Computed values

Fe6Ga2N in P4/mmm, (001) surface by DFT-r2SCAN -> surface energy 1.39 J/m2
tetragonal Rb3MnBr5 in I4/mcm, (100) face by DFT-r2SCAN -> surface energy 0.15 J/m2